First-principles data

| formula | symmetry | functional | net spin moment [μB/atom] |
|---|---|---|---|
| GaHfN | Pm | r2SCAN meta-GGA | 0.00 |
| barium magnesium oxide (BaMgO$_{2}$) | P3$_{1}$21 | r2SCAN+rVV10 | 0.00 |
| lanthanum scandium arsenide (La$_{3}$ScAs$_{4}$) | R3m | r2SCAN+rVV10 | 0.00 |
| SnGeO4 | P-421m | r2SCAN+rVV10 | 0.00 |